First-principles data

SevenNet-0 (machine-learned potential) gives Ag$_{2}$SnS$_{2}$Te (Cmc2$_{1}$, no. 36) a shear modulus (Hill average) of 8.72 GPa, a Young's modulus (Hill average) of 24.57 GPa, a Poisson's ratio (Hill average) of 0.409, a longitudinal speed of sound in a polycrystal of 3.308 km/s, a transverse speed of sound in a polycrystal of 1.298 km/s and an elastic Debye temperature of 144.0 K.

OFR2 predicts that Ti$_{2}$WSi$_{2}$ (P4/mbm, no. 127) has an energy of formation of -0.67 eV per atom.

HSE06 predicts that a neutral Y interstitial in Mg$_{3}$Y$_{3}$PdGa$_{2}$ (P31m, no. 157) (27-atom cell, from the pure elements) (remark: doubtful: it includes the strain energy of another functional's geometry) has a defect formation energy of 2.79 eV.

r2SCAN predicts that Ta on the Zr site in ZrNbW$_{4}$ (F$\bar{4}$3m, no. 216) (1 in 4) has a substitution energy of 0.71 eV.

r2SCAN+SOC gives ordered W$_{0.4}$Mo$_{0.6}$ (I4/mmm, no. 139) a volume of 15.7 Å³ per atom.

r2SCAN gives the (110) surface of Ti3Fe2Ga (P4/mmm) (6.2 Å film) a mean distance to the nearest neighbour of 2.509 Å, a distance between the film's outermost nuclei of 4.422 Å and a shortest distance between two atoms of 2.370 Å.

r2SCAN+D3(BJ) predicts that Nb2Mo8CuPtAl4 (Cm) has a density of states within about 0.4 eV of the Fermi level of 0.543 states/eV per atom and an energy of mixing from NbMo4CuAl2 and NbMo4PtAl2 in the Pm structure of -10.01 meV/atom.

HSEsol gives SnPt$_{3}$S$_{5}$Te$_{3}$ (P1, no. 1) a density of states within about 0.4 eV of the Fermi level of 0.107 states/eV per atom.

r2SCAN+rVV10 gives CoCu$_{3}$Sn$_{6}$ (P2$_{1}$/c, no. 14) a density of states within about 0.4 eV of the Fermi level of 0.442 states/eV per atom.

GAM predicts that the RuNi$_{2}$Cu(11$\bar{2}$0) surface (R3m, no. 160) (5.1 Å film) has a theoretical band gap of 0.00 eV.

r2SCAN predicts that the Y$_{6}$Al$_{2}$O(111) surface (Fm$\bar{3}$m, no. 225) (5.5 Å film) has a density of states within about 0.2 eV of the Fermi level of 1.119 states/eV per atom.

SevenNet-0 (machine-learned potential) gives ZnSnGeO5 (C2/c, No. 15) an energy of formation of -1.61 eV per atom.

r2SCAN predicts that a neutral vacant Sn site in Hf$_{5}$C$_{3}$Sn$_{2}$ (C2/m, no. 12) (30-atom cell, from the pure elements) has a defect formation energy of 2.55 eV.

PBEsol gives Mn$_{5}$FeNi$_{4}$ (P4/m, no. 83) a density of states within about 0.4 eV of the Fermi level of 0.938 states/eV per atom, a spin polarisation near the Fermi level of 0.86 % and a largest spin moment on one atom of 3.421 μB.

r2SCAN predicts that Cd on the In site in Y$_{3}$Rh$_{2}$AuIn$_{3}$ (P$\bar{6}$2m, no. 189) (5.56% Cd) (remark: doubtful: differences from other cells or methods may come from unequal k-meshes, smearings or other settings) has a mean distance from the doped site to its 4 nearest neighbours of 2.845 Å.

optB88-vdW predicts that P on the N site in TiWN (I4$_{1}$md, no. 109) (1 in 10) has a density of states within about 0.4 eV of the Fermi level of 0.573 states/eV per atom.

PBEsol gives ordered Mg$_{0.4}$Cd$_{0.6}$O (Imm2, no. 44) a volume of 14.3 Å³ per atom.

optB88-vdW predicts that LiInMn$_{4}$Rh$_{6}$ (I4/mmm, no. 139) has a density of states within about 0.4 eV of the Fermi level of 0.857 states/eV per atom, a spin polarisation near the Fermi level of 60.76 % and a largest spin moment on one atom of 3.279 μB.

GAM predicts that the ScZrGe(001) surface (P4/nmm, no. 129) (7.5 Å film) has a surface energy of 0.79 J/m².

r2SCAN gives Pb on the P site in ordered RuAs$_{1.5}$P$_{0.5}$ (Pm, no. 6) (1 in 4) a theoretical gap between filled and empty levels of 0.000 eV.

HSE06 gives Rb$_{2}$KCu$_{3}$As$_{2}$ (R$\bar{3}$m, no. 166) a lattice constant a of 6.035 Å, a lattice constant c of 20.74 Å, a density of 4.192 g/cm³, a mean distance to the nearest neighbour of 2.811 Å and a mean distance from As to its 3 nearest neighbours of 2.350 Å.

PBEsol gives a neutral Ru antisite on the P site in Ru$_{3}$P$_{2}$ (P$\bar{3}$m1, no. 164) (30-atom cell, P-rich) a defect formation energy of 4.86 eV.

LDA predicts that the NiSn$_{2}$(100) surface (Pnma, no. 62) (10.1 Å film) (remark: doubtful: it includes the strain energy of another functional's geometry) has a surface energy of 1.04 J/m².

BEEF-vdW gives BeAg2SnTeS3 (#1) a mean electron mass of 0.14 electron masses.